Simulation summary

| compound | system | functional | remark | average position of the lowest minority-spin W d state in the conduction band above E<sub>VBM</sub> [eV] | bottom of the lowest minority-spin W d level in the conduction band, above the valence band edge [eV] | E<sub>top</sub> − E<sub>VBM</sub> of the lowest minority-spin W d resonance in the conduction band [eV] | occupation of the lowest W d level in the conduction band in the minority-spin channel [%] | share on W of the lowest minority-spin W d level in the conduction band [%] |
|---|---|---|---|---|---|---|---|---|
| tungsten-doped rutile GeO<sub>2</sub> (P42/mnm), 2.08% Ge-site substitution, 7.5×10²⁰ cm⁻³ | supercell with periodic neutral dopants, lattice constants from r2SCAN for the undoped host, mmm site, no spin-orbit | r2SCAN meta-GGA | not checked against measurements; another form is close in energy, and other methods may prefer it; dopant states pin the Fermi level, so the carrier count is an estimate | 3.88 | 3.85 | 3.92 | 0.0 | 65 |